Simulation summary

According to PBEsol, TlSn2Br5 (Fmmm) has a calculated widest DOS gap near the Fermi level EF of 2.205 eV and a calculated electronic gap between occupied and empty levels of 2.205 eV.

At the TM level, BaNbO3 (P63/mmc) shows a calculated widest DOS gap near the Fermi level EF of 1.272 eV and a calculated electronic gap between occupied and empty levels of 0.000 eV.

At the HSE06 level, the I_S defect in Cu2S2Se2SiZn (C2) (1/8 substitution) shows a calculated widest DOS gap near the Fermi level EF of 0.806 eV, a calculated electronic gap between occupied and empty levels of 0.620 eV, a net spin magnetisation per cell of 1 μB and a maximum spin magnetic moment on a single atom of 0.240 μB.

According to HSE06, CdAs2 (cadmium diarsenide) (I4122) has a calculated widest DOS gap near the Fermi level EF of 0.973 eV and a calculated electronic gap between occupied and empty levels of 0.973 eV. Measurements on it find a band gap of 1.0 eV (tetragonal).

According to DSH, the Bi_Te defect in MgTe (magnesium telluride) (R-3m) (1/14 substitution) has a calculated widest DOS gap near the Fermi level EF of 1.562 eV, a calculated electronic gap between occupied and empty levels of 1.496 eV, a net spin magnetisation per cell of 1 μB and a maximum spin magnetic moment on a single atom of 0.317 μB. In experiments on undoped MgTe (phase not stated), the band gap is 3.6 eV.

At the HSE06 level, the Ba_i^{×} defect in BaK2S4Th (P2/m) (32 atoms per supercell) (remark: doubtful: a hybrid seldom loses a moment, so this one has probably kept a false state from its start) shows a calculated widest DOS gap near the Fermi level EF of 3.026 eV, a calculated electronic gap between occupied and empty levels of 0.000 eV, a net spin magnetisation per cell of 0.000 μB and a maximum spin magnetic moment on a single atom of 0.000 μB.

According to HSE06, the Mo_Mg defect in normal spinel magnesium aluminate (1/8 substitution) (remark: doubtful: a hybrid seldom loses a moment, so this one has probably kept a false state from its start) has a calculated widest DOS gap near the Fermi level EF of 4.955 eV, a calculated electronic gap between occupied and empty levels of 2.030 eV, a net spin magnetisation per cell of 0.000 μB and a maximum spin magnetic moment on a single atom of 0.000 μB.

According to HSE06, the Ba_K defect in BrF2KPb (C2/c) (1/6 substitution) has a calculated widest DOS gap near the Fermi level EF of 4.143 eV and a calculated electronic gap between occupied and empty levels of 0.000 eV.